DFT results

Nd$_{2}$Ni$_{2}$In in Cmmm by r²SCAN -> density ρ 7.85 g/cm^3, energy relative to competing phases -26 meV atom⁻¹, density of states at the Fermi level 0.59 per eV per atom
La$_{2}$NF in Fd$\bar{3}$m by r²SCAN -> density ρ 7.08 g/cm^3, cohesive energy E$_{c}$ 5.65 eV/atom, density of states at the Fermi level 0.394 per eV per atom
NiCu$_{2}$ZnSb$_{2}$ in I2$_{1}$2$_{1}$2$_{1}$ by r²SCAN+rVV10 -> density ρ 8.10 g/cm^3, energy relative to competing phases 70 meV atom⁻¹, cohesive energy E$_{c}$ 3.49 eV/atom, density of states at the Fermi level 0.33 per eV per atom
Nb$_{3}$Mo$_{18}$Tc$_{4}$S$_{47}$ in P3 by r²SCAN+rVV10 -> density ρ 5.01 g/cm^3, energy relative to competing phases 50 meV atom⁻¹, cohesive energy E$_{c}$ 5.11 eV/atom
Sc$_{3}$Mg$_{2}$Zr$_{2}$Nb$_{4}$Al$_{9}$ in R3m by r²SCAN -> density ρ 4.49 g/cm^3, energy relative to competing phases 44 meV atom⁻¹, cohesive energy E$_{c}$ 4.63 eV/atom, density of states at the Fermi level 0.48 per eV per atom
HfZr$_{4}$Ge$_{3}$ in I4/mcm by GGA-PBEsol -> density ρ 8.35 g/cm^3, energy relative to competing phases 42 meV atom⁻¹, density of states at the Fermi level 0.53 per eV per atom
ZnBe3Te4 in I-42m by r²SCAN+rVV10 -> density ρ 5.25 g/cm^3, energy relative to competing phases 9 meV atom⁻¹, cohesive energy E$_{c}$ 3.38 eV/atom
Bi(SeO3)Cl in Pnma by r²SCAN+rVV10 -> density ρ 6.05 g/cm^3, energy relative to competing phases 16 meV atom⁻¹, cohesive energy E$_{c}$ 3.65 eV/atom
Cu$_{2}$Si$_{5}$O$_{11}$ in P222$_{1}$ by r²SCAN+U+rVV10 -> density ρ 2.72 g/cm^3, energy relative to competing phases 63 meV atom⁻¹
Ca$_{3}$GeO$_{4}$(O$_{2}$) in Cmc2$_{1}$ by r²SCAN+rVV10 -> density ρ 3.69 g/cm^3, energy relative to competing phases 81 meV atom⁻¹, cohesive energy E$_{c}$ 5.36 eV/atom
Y$_{4}$Cd$_{3}$F$_{18}$ in I$\bar{4}$3m by r²SCAN -> density ρ 5.64 g/cm^3, energy relative to competing phases 62 meV atom⁻¹
Nd$_{3}$Sc$_{2}$Ga$_{3}$O$_{12}$ garnet by r²SCAN -> density ρ 5.95 g/cm^3, energy relative to competing phases -38 meV atom⁻¹
TiNi$_{5}$Te$_{2}$ in I4/mmm, spin-unpolarized by r²SCAN -> density ρ 7.47 g/cm^3, cohesive energy E$_{c}$ 4.27 eV/atom, density of states at the Fermi level 0.977 per eV per atom
K$_{8}$Tl$_{3}$MgNbO$_{3}$F$_{12}$ in I4mm by r²SCAN -> density ρ 4.36 g/cm^3, energy relative to competing phases 36 meV atom⁻¹, cohesive energy E$_{c}$ 4.20 eV/atom
NiSn(OH)$_{6}$ in P2$_{1}$ by r²SCAN+U -> density ρ 4.15 g/cm^3, energy relative to competing phases -1 meV atom⁻¹
Ba$_{3}$W$_{2}$O$_{9}$ in R$\bar{3}$c by r²SCAN -> density ρ 7.35 g/cm^3, energy relative to competing phases -2 meV atom⁻¹, cohesive energy E$_{c}$ 6.30 eV/atom